Computed values

UPt8 (space group No. 139), (3 0 1)-oriented surface
functional: r2SCAN+rVV10
surface formation energy: 2.0 J m-2

BaO3 (space group Aea2), (010) surface
functional: DFT (r2SCAN)
surface formation energy: 0.4 J m-2